Computed values

Calculations on Pr₁₁Ni₄In₉ (space group Cmmm) with DFT-r2SCAN yield an enthalpy of formation of -0.56 eV/atom.
Calculations on K4NpPu3S8 (space group R-3m) with r2SCAN+rVV10 yield an enthalpy of formation of -1.97 eV/atom.